Formula; System; Functional; Remark; Intrinsic activation barrier (referenced to the adsorbed reactants) [eV]; Barrier height relative to the separated reactants [eV]; ΔE‡_rev (adsorbed products → TS) [eV]
α-cristobalite SiO2(101) with 4.9 single silanols per nm²; etch step (*O)3Si(NH2) + HF(g) + H2O(g) → (*O)2SiF(NH2) + *OH + H2O(g) (HF breaking the Si-O back bond, with H2O as the proton's relay), 1.63 nm² cell; HSE06-D3(BJ)//r2SCAN+rVV10 with a CCSD(T) cluster correction; r2SCAN+rVV10 missed its lab check on barriers; 1.12; -0.05; 0.09